Computed values

| crystal | space group | system | method | remark | result | experimental value |
|---|---|---|---|---|---|---|
| TiN (titanium mononitride) | - | ε$_{biax}$ = +1.5% in the (001) plane, all other strains zero | GGA-PBEsol | without LO-TO splitting | maximum zone-center phonon frequency (no LO-TO splitting) 533 cm-1 | - |
| cassiterite (stannic oxide) | - | +0.75% biaxial strain parallel to (110) | r²SCAN | - | lattice constant a 4.777 Å; c 3.232 Å; ρ 6.786 g/cc; nearest-neighbor distance averaged over all atoms 2.068 Å; shortest Sn–neighbor distance in the first coordination shell 2.059 Å; largest Sn–ligand distance in the first coordination shell 2.084 Å | unstrained SnO2 (tetragonal, P42/mnm): a = 4.738, c = 3.187 Å, density = 7 g/cm³ |
| CaMgS$_{2}$ | P4/mmm, no. 123 | - | LDA | without LO-TO splitting | maximum zone-center phonon frequency (no LO-TO splitting) 330 cm-1 | - |
| GeSi$_{3}$ | P$\bar{4}$m2, no. 115 | - | r²SCAN | - | V/N 20.7 Å3/atom | - |
| W$_{2}$SSe$_{3}$ | P3m1, no. 156 | - | GFN1-xTB (tight binding) | - | V/N 18.3 Å3/atom | - |
| Zr$_{3}$HfTi$_{4}$Si$_{8}$ | Pmm2, no. 25 | - | revPBE | - | V/N 16.8 Å3/atom | - |
| SnSiGe$_{2}$O$_{8}$ | P$\bar{1}$, no. 2 | -0.5% biaxial strain parallel to (001) | MS2 | - | electron band mass 0.26 mₑ | - |
| delta-vanadium mononitride | - | - | GGA-PBEsol | - | DOS near E$_{F}$ (about ±0.2 eV) 0.824 states/eV per atom | - |
| TiNiTl | P$\bar{6}$2m, no. 189 | - | LDA | - | calculated band-gap energy 0.00 eV | - |
| TaNbN2 | P-3m1 | - | SevenNet-0 (machine-learned potential) | - | G$_{VRH}$ 65.34 GPa; isotropic Young's modulus in the Voigt–Reuss–Hill (VRH) scheme 179.6 GPa; c$_{11}$ 297.5 GPa; c$_{12}$ 163.6 GPa; c$_{13}$ 285.4 GPa; c$_{33}$ 436.5 GPa | - |
| θ-aluminium oxide | - | +1.6% uniaxial deformation along [010] | rigid-ion Morse (force field) | - | E$_{strain}$ 2.128 meV atom⁻¹; σ$_{uniaxial}$ (tensile > 0) 4.648 GPa | - |
| M'-yttrium tantalate | - | -0.75% biaxial strain parallel to (001) | GGA-PBEsol | - | E$_{strain}$ 1.387 meV atom⁻¹; average in-plane stress (tensile positive) -2.141 GPa | - |